the aqueous equilibrium [Zn(H2O)6]²⁺ + C6H5O3⁻ ⇌ [Zn(C6H5O3)(H2O)4]⁺ + 2 H2O, ligand, in any protonation state: maltolate; r2SCAN-D4/SMD//B3LYP-D4 with no outer waters (remark: the same calculation in ωB97M-V/SMD missed its lab check; the method's mean absolute error on like measurements is 8.8 log units); lg K for complex formation at 25 °C 14.5
oxygen vacancy in amorphous mixed In–Ga oxide, metal ratio In:Ga = 1:1, S3 (180-atom structural model); HISS (remark: a learned potential made the glass; not checked against measurements; corrected for the glass's own relaxation); E$_{c}$ − E(+2/0), lowest-energy site for each charge state -0.07 eV
gaseous SF2Br⁺, singlet, cation of: bromodifluorosulfur; ωB97X-D3(BJ); central atom–ligand distance d(S–F) 1.530 angstrom; S–Br distance 2.088 angstrom; ∠Br–S–F 102 °; angle between two S–F bonds 99 °
amorphous SiO$_{2}$ film surface with an areal OH density of 4.1/nm², reaction OH* + BuPO3H2 → O2P(OH)Bu* + H2O (BuPO3H2 = butylphosphonic acid), in-plane cell area 1.45 nm², pressure of the gas 10 Pa; transition-state theory on ωB97M-V//r2SCAN+rVV10 (remark: r2SCAN+rVV10 missed its lab check on sticking probabilities; one patch of a glass that a learned potential made; the slab has a lower form); Arrhenius activation energy of the reaction from the adsorbed state at 250 °C 0.97 eV; lg(k/s⁻¹) for the reaction starting from the adsorbed state, 250 °C 2.8; common logarithm of the rate coefficient for the reverse process (per second) at 250 °C 4.3; log10 of the reaction probability per surface collision at 250 °C -3.5
NiSi [Pnma], randomly placed interstitial O atoms, 12.0 per 100 lattice sites, atoms at rest, averaged over directions; LDA + Kubo-Greenwood on PBEsol geometries (remark: not checked against measurements; a cell changed shape, which a film might not allow; not fully relaxed); ρ$_{res}$ 162 μΩ-cm; ratio of residual resistivity ρ$_{0}$ to defect content 14 μΩ cm per % of sites
gaseous BCl2(OSiH3)⁻, doublet, anion of: dichloro(siloxy)borane; ωB97X-D3(BJ) (remark: the ion is at best metastable); central atom–ligand distance d(B–Cl) 1.866 angstrom; B–O distance 1.429 angstrom; angle between two B–Cl bonds 111 °; ∠Cl–B–O 113 °
gaseous SiCl2(NMe2)2, name: dichlorobis(dimethylamino)silane; binary-encounter-Bethe (BEB) theory on Hartree-Fock orbitals with an ωB97M-V threshold (remark: not checked against measurements); total cross section for ionization by electron impact at 10 eV 0.372 Å²; total cross section for ionization by electron impact at 12 eV 0.998 Å²; total cross section for ionization by electron impact at 15 eV 2.87 Å²; total cross section for ionization by electron impact at 20 eV 8.00 Å²; total cross section for ionization by electron impact at 30 eV 15.8 Å²; total cross section for ionization by electron impact at 50 eV 22.4 Å²
In2O3 (Ia-3) with Nb on 6.25% of the In sites (1.9×10²¹ cm⁻³), periodic array of neutral dopants, site beside 6 O, at the undoped r2SCAN lattice, site symmetry 2, no spin-orbit coupling; TASK on r2SCAN geometries (remark: the same calculation in HSE06 missed its lab check; another form is close in energy, and other methods may prefer it); theoretical change in the gap between the host-like VBM and CBM on doping 0.152 eV
clean ruthenium (0001) surface, inhibitor layer of acetone (bound by acetone → C3H5O* + ½ H2), simulation cell cross-section 1.57 nm²; rev-vdW-DF2//r2SCAN+rVV10 (remark: r2SCAN+rVV10 missed its lab check on layers' densities and losses); saturated surface coverage, with filling stopped when sites run out or the energy gain per further molecule is more than 1.0 eV below that of the first 4.4 molecules per nm²
perovskite-type SrTiO$_{3}$/LaAlO$_{3}$ superlattice with (111) interfaces, alternating layers 2 and 2 cation planes thick, mechanically free; DFT (LDA) (remark: not checked against measurements); ΔE$_{f}$ w.r.t. 0.5 SrTiO$_{3}$ + 0.5 LaAlO$_{3}$ (both perovskite) 23.2 meV per formula unit
hexafluoroacetylacetone (enol) adsorbed on hydroxylated hexagonal La2O3(0001), with 10.0 OH per nm², molecularly adsorbed at 0.83 per nm²; rev-vdW-DF2//r2SCAN+rVV10 (remark: not checked against measurements; one of several forms of this termination; the surface is metastable, as it has a lower form; a bond of the surface opens); E$_{ad}$ (negative values indicate attraction to the surface) -1.62 eV
amorphous InGaZnO$_{4}$, Zn atom (bonded to 4 O; 3.18 Å from the defect) at an O vacancy holding one H (charge +1; as H on metal; the missing O was bonded to 2 In, 1 Ga and 1 Zn; nearest metals In at 2.0 Å, Zn at 2.1 Å, Ga at 2.2 Å, In at 2.8 Å and Zn at 3.2 Å); DFT (r2SCAN) (remark: such values missed their lab check; a learned potential made the glass; the sign means little, as η is near 1); C_Q(⁶⁷Zn) 21.6 MHz; electric field gradient asymmetry parameter 0.90
Ta in place of one Ir atom 4.4 Å below the Ir(111) surface; rev-vdW-DF2 (remark: this method missed its lab check on pure metals); E$_{sub}$ (Ta replacing Ir, solid Ta and Ir as references) -2.24 eV
a-WO$_{3}$ with 4.1 OH/nm² (W native oxide model), reaction O-H* + Ru(EtCp)2 → O-Ru(EtCp)* + EtCpH (Ru(EtCp)2 = bis(ethylcyclopentadienyl)ruthenium) at a full inhibitor layer of acetic acid (bound by AcOH + OH* → C2H3O2* + H2O; 3.4 per nm²), less one molecule per cell,, in-plane cell area 1.46 nm², pressure of the gas 10 Pa; transition-state theory on rev-vdW-DF2//r2SCAN+rVV10 (remark: not checked against measurements; from a constrained structure, not a true saddle; one patch of a glass that a learned potential made; with estimated vibrations); common logarithm of the rate coefficient for the reverse process (per second) at 250 °C 11.2; log10 of the reaction probability per surface collision at 250 °C -11.8
interstitial Al impurity in hydrogenated silicon nitride dielectric (amorphous SiN:H, [H] = 20 at.%), cell average, taking the minimum-energy configuration from each cell; PBEsol on r2SCAN geometries (remark: not checked against measurements; the glass is a bond-switching model; the guest binds to a flaw of the glass in some cells); (3+/1+) level relative to the valence band maximum 0.35 eV
TiSi2 [Fddd], Sn migration by the vacancy mechanism, on Si's site, paired with a vacancy of Si, axes a < b < c, rich limits set by the pure elements or spontaneous vacancies, ignoring other compounds; optB86b-vdW on r2SCAN geometries (remark: the same calculation in r2SCAN missed its lab check; diffusion in real samples may be far faster); E$_{a}$ for diffusion, equilibrium c$_{v}$, Ti-rich 2.13 eV; E$_{a}$ for diffusion, equilibrium c$_{v}$, Si-rich 2.96 eV
MoSi$_{2}$ [I4/mmm], C11b crystal, stretched equibiaxially in the (110) plane, thickness unconstrained; DFT-PBEsol (remark: past the first instability in r2SCAN); mean in-plane true stress σ$_{∥}$ (biaxial ε = 10%) 31.6 GPa; mean in-plane true stress σ$_{∥}$ (biaxial ε = 12%) 33.5 GPa; mean in-plane true stress σ$_{∥}$ (biaxial ε = 14%) 34.5 GPa; mean in-plane true stress σ$_{∥}$ (biaxial ε = 16%) 34.2 GPa; mean in-plane true stress σ$_{∥}$ (biaxial ε = 18%) 32.4 GPa
I-elimination step SiI$_{2}$N(C(CH$_{3}$)(NCH$_{3}$))(CH$_{3}$)(ad) → SiIN(C(CH$_{3}$)(NCH$_{3}$))(CH$_{3}$)(ad) + I(ad) on the Ru/Si termination of CsCl-structure RuSi(110); optB88-vdW//rev-vdW-DF2 (remark: the same calculation in rev-vdW-DF2 missed its lab check; the saddle has no imaginary mode on a rigid slab); activation barrier relative to the adsorbed reactant 0.35 eV
an isolated pair of neutral Sr and In atoms, lowest electronic state found, relative to the separate atoms; scalar-relativistic PBE0 (remark: not checked against measurements); pair potential V(r) at r = 2.2 Å 3.088 eV; pair potential V(r) at r = 2.4 Å 1.334 eV; pair potential V(r) at r = 2.6 Å 0.419 eV; pair potential V(r) at r = 2.8 Å 0.006 eV
W(110) (bare) against a-Si$_{3}$N$_{4}$ terminated by NH$_{2}$ at 4.3 per nm² and NH at 4.3 per nm², initial uptake of tetrakis(tert-butoxo)hafnium after the inhibitor butanal (100 Pa; a layer with a one-molecule gap in each cell wherever it stays), precursor supplied at 10 Pa; transition-state theory on rev-vdW-DF2//r2SCAN+rVV10 (no better than guessing on published processes) (remark: this method missed its lab check on sticking probabilities; first steps on ideal surfaces, not a film's selectivity; one patch of a glass that a learned potential made; the slab has a lower form; this approach missed its lab check on selectivity; uptake on W(110) may be too high); log10(R_W(110)/R_Si$_{3}$N$_{4}$) for uptake at 150 °C -7.3; log10(R_W(110)/R_Si$_{3}$N$_{4}$) for uptake at 250 °C -6.0; log10(R_W(110)/R_Si$_{3}$N$_{4}$) for uptake at 350 °C -5.1
amorphous Ga-Zn-O with Ga:Zn = 1:1, Zn atom (bonded to 4 O at 1.95 to 2.08 Å) (the higher in coupling of 2 such), quenched structure 2, no defects; r2SCAN with semicore states (remark: such values missed their lab check; a learned potential made the glass); C_Q(⁶⁷Zn) 32.2 MHz
gas-phase negative ion formation via e⁻ + SeO$_{2}$Br$_{2}$ → SeO$_{2}$Br⁻ + Br; r2SCAN-D4//ωB97X-D3(BJ) (remark: not checked against measurements); minimum energy thermochemically required for the reaction at 0 K -2.83 eV
one Ti atom on a freestanding ML h-BN membrane with a tetra-vacancy (B site and its three nearest-neighbour sites empty); RPBE on r2SCAN+rVV10 geometries (remark: the same calculation in r2SCAN+rVV10 missed its lab check); −ΔE$_{ads}$ at the most stable site, relative to the free atom 2.46 eV; most favorable site energy, adatom on the perfect sheet as reference -2.09 eV
amorphous ZrO2 on amorphous Al2O3, O vacancy (charge +2; 0.6 Å into the amorphous ZrO2 from the interface; nearest its centre are O at 1.7 Å, Al at 2.1 Å and Zr at 2.1 Å) in a stack; PBEsol on HSE06 geometries (remark: atoms' shifts narrowly missed their lab check; one small model of the interface; includes a wider rearrangement of the stack); defect-induced initial-state O 1s CLS of a single atom at 1.7 Å from the centre of the defect 0.93 eV; defect-induced initial-state Al 2p CLS of a single atom at 2.1 Å from the centre of the defect 0.76 eV; defect-induced initial-state Zr 3d CLS of a single atom at 2.1 Å from the centre of the defect 0.85 eV; initial-state O 1s core-electron binding energy shift (ΔCEBE) induced by the defect on one atom lying 2.2 Å from its centre, the lower in value of 2 classes at that radius 0.66 eV; defect-induced O 1s core-level binding energy shift (initial-state approximation, single atom at 2.2 Å from the defect centre, higher-valued of 2 groups there) 1.16 eV; defect-induced initial-state Zr 3d CLS of a single atom at 2.3 Å from the centre of the defect 0.53 eV
SiClI adsorbed on the Si-terminated TiSi(210) surface (b < c < a); rev-vdW-DF2; smallest bond length between Cl of the adsorbate and Ti of the surface 2.55 angstrom; smallest bond length between Si of the adsorbate and Ti of the surface 2.44 angstrom; shortest silicon-silicon bond from adsorbate to surface 2.81 angstrom; smallest bond length between I of the adsorbate and Ti of the surface 2.91 angstrom; Cl-Si bond length of the adsorbed species 2.25 angstrom; Si-I bond length of the adsorbed species 2.67 angstrom
krypton–tin neutral-atom pair in isolation, lowest electronic state found, relative to the separated-atom limit; scalar-relativistic LDA (remark: not checked against measurements); pair potential V(r) at r = 0.3 Å 10638.1 eV; pair potential V(r) at r = 0.35 Å 7248.9 eV; pair potential V(r) at r = 0.4 Å 5098.5 eV; pair potential V(r) at r = 0.45 Å 3592.4 eV; pair potential V(r) at r = 0.5 Å 2610.9 eV; pair potential V(r) at r = 0.6 Å 1491.7 eV
amorphous Ga2O3, Ga atom (neighbours O at 1.85, 1.88, 1.91, 1.97 and 2.02 Å; nearest metal Ga at 2.84 Å; 5.26 Å from the defect) at an O vacancy (charge +1; the missing O was bonded to 3 Ga; nearest metals Ga at 1.8 Å, Ga at 2.1 Å, Ga at 3.0 Å, Ga at 3.2 Å and Ga at 3.3 Å); LAK on r2SCAN geometries (remark: a learned potential made the glass; this form is never the stable one in HSE06); s-orbital spin population in the atom's PAW sphere 0.001 electrons; α minus β p-electron population in the atom's PAW sphere 0.002 electrons; d contribution to the atomic spin moment inside the PAW sphere 0.001 electrons
amorphous In-Ga-Zn oxide (In:Ga:Zn = 1:1:2), In atom (neighbours O at 2.13, 2.13, 2.16, 2.17 and 2.21 Å; nearest metal Zn at 2.95 Å; 6.56 Å from the defect) at an O vacancy holding one H (charge 0; as H on metal; the missing O was bonded to 1 In and 2 Zn; nearest metals Zn at 1.8 Å, Zn at 2.2 Å, Zn at 2.8 Å, In at 3.0 Å and Zn at 3.3 Å); HSE06 on r2SCAN geometries (remark: a learned potential made the glass; it may ionize in a larger cell; this form is never the stable one in HSE06); s-orbital spin population in the atom's PAW sphere 0.005 electrons; α minus β p-electron population in the atom's PAW sphere 0.000 electrons; d contribution to the atomic spin moment inside the PAW sphere 0.001 electrons
an O vacancy with added 2 H near the interface of amorphous Al2O3 on amorphous InGaZnO4, 2.0 Å into the amorphous Al2O3 from interface 1; hybrid DFT (HSE06) (remark: one site in one model; one charge is only metastable; the passivant doesn't stay bonded at the defect; includes a wider rearrangement of the stack; an unsure charge correction; its depth differs with its charge; this method missed its lab check); (+4/+2) charge transition level above the VBM of amorphous InGaZnO$_{4}$ 2.72 eV
amorphous In-Ga-Zn oxide (In:Ga:Zn = 1:1:4), Zn atom (bonded to 4 O; 3.37 Å from the defect) at interstitial H (charge -1; as H on metal; nearest metals Zn at 1.6 Å, Zn at 2.0 Å, Zn at 2.5 Å, Zn at 2.7 Å and Zn at 3.1 Å); HSE06 on r2SCAN geometries (remark: such values missed their lab check; a learned potential made the glass; usually not the lowest form at this charge); C_Q(⁶⁷Zn) 12.8 MHz
BH$_{3}$* + I* → BH$_{2}$* + HI* on Mo(321); harmonic transition-state theory on optB88-vdW//rev-vdW-DF2 (remark: the same calculation in rev-vdW-DF2 missed its lab check on barriers); log₁₀(k$_{1}$/s⁻¹), forward step, per site with θ = 1 for each adsorbed reactant, T = 200 °C -12.9; log₁₀(k$_{1}$/s⁻¹), forward step, per site with θ = 1 for each adsorbed reactant, T = 300 °C -8.2; log₁₀(k$_{1}$/s⁻¹), forward step, per site with θ = 1 for each adsorbed reactant, T = 400 °C -4.9; log10(k$_{rev}$/s⁻¹) at 300 °C, per site at unit coverages 7.0
gas-phase reaction SnCl3(SH) → SnCl3 + SH; a collision-limit estimate on PBE0-D3(BJ) (remark: not checked against measurements); common logarithm of an upper bound on the high-pressure-limit rate constant in s⁻¹ at 200 °C -12.9; common logarithm of an upper bound on the high-pressure-limit rate constant in s⁻¹ at 300 °C -7.6; common logarithm of an upper bound on the high-pressure-limit rate constant in s⁻¹ at 400 °C -3.9